Computed values

r2SCAN+rVV10//rev-vdW-DF2 predicts that CH3CH(CH3)NC(CH3)(O)NCH(CH3)CH3(a) → CH3CH(CH3)NC(CH3)O(a) + CH3CH(CH3)N(a) on the copper (111) surface (remark: not checked against measurements) has an energy of reaction with all species adsorbed separately of -2.03 eV.

CCSD(T)//PBE0-D3(BJ) predicts that the gas-phase reaction Rh(hfac)(CO)2 → Rh(CO)2 + hfac (hfac: hexafluoroacetylacetonato) (remark: not checked against measurements) has a bond dissociation enthalpy at 298 K of 444.7 kJ/mol.

r2SCAN+rVV10 gives the short-circuited CoSi2/o-Hf0.5Zr0.5O2/CoSi2 heterostructure (polar Pca2_1 phase, Co-terminated electrodes, all layers (001)-oriented) (8 cation planes thick, ordered alloy, fluorite-type CoSi2 strained to fit the film, abrupt single-domain model, polarization counted from cubic fluorite, polarized from bottom to top, with one O moved from the film's outermost layer into the electrode at the bottom interface, one per 53 Å², neutral cell, planes counted from the interface that the polarization points away from) (remark: not checked against measurements; the electrode is strained by up to 5.1%) a DOS(E_F) of cation plane 1 of 0.063 per eV per cation, a DOS(E_F) of cation plane 2 of 0.0044 per eV per cation, a DOS(E_F) of cation plane 3 of 0.00047 per eV per cation, a DOS(E_F) of cation plane 4 of 3.1e-05 per eV per cation, a DOS(E_F) of cation plane 5 of 3.9e-05 per eV per cation and a DOS(E_F) of cation plane 6 of 0.00053 per eV per cation.

RPBE//rev-vdW-DF2 gives Si(CH3)3(N(CH3)2) on Mo(110) (remark: the same calculation in rev-vdW-DF2 missed its lab check) an E_ads (negative if bound) of 0.48 eV and a formation energy with CH4(g), NH3(g), SiH4(g) and H2(g) as reference species of 3.62 eV.

RPBE//rev-vdW-DF2 gives Al(C2H5)3I on Al/Sc-terminated Al3Sc(111) (remark: the same calculation in rev-vdW-DF2 missed its lab check) a formation energy relative to Al(s), CH4(g), HI(g) and H2(g) of 3.62 eV.

r2SCAN on HSE06 geometries predicts that Ti at the Hf position in HfZrO4 [Pc] (polar orthorhombic phase, Hf and Zr in alternate (001) planes, charge -2, spin 1, about C1 symmetry, nucleus: O with 1 Zr at 2.03 Å, 1 Hf at 2.06 Å and 1 Ti at 2.15 Å, 2.15 Å from the atom with the most spin) has an eQV_zz/h at the ¹⁷O nucleus of 1.09 MHz and a ∫(ρ↑ − ρ↓) dV over the atom's Voronoi cell of 0.028 electrons.

HSE06 on r2SCAN geometries gives an O atom (bonded to 3 In; 3.93 Å from the defect) at an O vacancy holding two H (charge +2; as one H on metal and a hydroxyl; the missing O was bonded to 4 In; nearest metals In at 2.1 Å, In at 2.5 Å, In at 2.8 Å, In at 2.9 Å and In at 3.5 Å) in amorphous In2O3 (remark: such values missed their lab check; a learned potential made the glass) a ¹⁷O QCC (C_Q) of 4.96 MHz.

LDA on r2SCAN geometries predicts that the anti-phase boundary on the (110) plane in SiC [F-43m] (translated parallel to the fault from the ideal position, 2×10²⁰ valence-band holes per cm³) (remark: not checked against measurements) has a planar fault energy of 1999 mJ/m².